Computed values

CaSb₂SnO₆ (space group #146)
functional: HSE06+BSE
binding energy of the lowest direct exciton: 0.538 eV
energy of the lowest bright exciton: 3.819 eV
refractive index at 589 nm with excitons: 2.266